Calculated properties

The band of the Al-O stretch of OH bonded to two Al (2 modes per cell) at the reacting site before the step O-H* + O-MoF5* → (O)2MoF4* + HF (earlier: MoF6 binds at O-H and loses F as HF) on hydroxylated α-Al2O3(0001), with 15.3 bridging OH per nm² (1.4 nm² cell) was studied in r2SCAN+rVV10 (remark: less sure, as it couples to atoms that were held), where its contribution of the assigned motion to the band equals 42 %.
Within r2SCAN+rVV10, the band of the rock of CH3 bonded to N (mixed with the antisymmetric N-C stretch of CH3 bonded to N; the 3rd highest in wavenumber of 3 such; one mode per cell) at the reacting site after the step Ge-H* + SiMe3(NMe2) → Ge-NMe2* + SiHMe3 on dimerized Ge(100) slab (2×1 reconstruction, one terminal H per dimer atom) (1.3 nm² cell) (remark: the product may have lower forms) is found to have a contribution of the assigned motion to the band of 74 %.